Calculated properties

## NiPtF6 (space group R-3)
r²SCAN+U results
fully quasiharmonic direction-averaged coefficient of linear thermal expansion at 300 K (r²SCAN+U): 17.8 10⁻⁶/K
percentage of the positive CTE contribution offset by negative-Grüneisen modes at 300 K (r2SCAN+U): 0.00 %

## Li2VF5 (lithium vanadium fluoride) (space group C2/c, no. 15)
r²SCAN+U results
fully quasiharmonic direction-averaged coefficient of linear thermal expansion at 300 K (r²SCAN+U): 29.5 10⁻⁶/K
percentage of the positive CTE contribution offset by negative-Grüneisen modes at 300 K (r2SCAN+U): 0.00 %
CLTE along the lowest-expansion direction (300 K, r2SCAN+U): 17.7 10⁻⁶/K
highest linear CTE in any direction (r2SCAN+U, 300 K): 39.2 10⁻⁶/K

## Gd2Cu(SO4)2(TeO3)2 (space group P-1)
r²SCAN+U results
fully quasiharmonic direction-averaged coefficient of linear thermal expansion at 300 K (r²SCAN+U): 15.0 10⁻⁶/K
percentage of the positive CTE contribution offset by negative-Grüneisen modes at 300 K (r2SCAN+U): 0.00 %